Calculated properties

Q: What does PET-OMat-S (machine-learned potential) give for AgIrZn2 (I-4m2) (remark: without LO-TO splitting)?
A: The ω_max(Γ) is 185 cm-1.

Task: estimate the hybrid DFT (HSE06) result for Zr5Pt3 (P-4m2) (remark: without LO-TO splitting).
Answer: ω_max(Γ) 288 cm-1

Task: estimate the PET-OMAD-S+D3(BJ) (machine-learned potential) result for chalcopyrite cadmium tin diarsenide (+3% strain along [110], no Poisson relaxation) (remark: without LO-TO splitting).
Answer: ω_max(Γ) 224 cm-1

Task: estimate the DFT (r2SCAN) result for BeZn3Te4 (P-43m) (+0.75% equibiaxial strain in (111)) (remark: without LO-TO splitting).
Answer: ω_max(Γ) 410 cm-1

Task: estimate the DFT (r2SCAN) result for Au2TeS3 (Cc) (remark: without LO-TO splitting).
Answer: ω_max(Γ) 355 cm-1

Q: What does DFT (PBEsol) give for Tl2PBi (I-42d) (remark: without LO-TO splitting)?
A: The ω_max(Γ) is 266 cm-1.

Task: estimate the MACE-MPA-0 (machine-learned potential) result for platinum manganese (Pmma) (remark: not the ground state; without LO-TO splitting).
Answer: ω_max(Γ) 225 cm-1

Q: What does PET-MAD-S 1.6 (machine-learned potential) give for Cd2Pb2BiAs3 (C2) (remark: without LO-TO splitting)?
A: The ω_max(Γ) is 196 cm-1.